At the DFT (r2SCAN) level, Ba6Mg5Ag in Cmmm shows an electric field gradient V_zz at Ag of 2.26 ×10²¹ V/m² and an Ag quadrupolar asymmetry parameter η_Q of 0.67.
At the hybrid DFT (HSE06) level, Li4HP5O15 in P-1 shows a computed bandgap of 7.97 eV.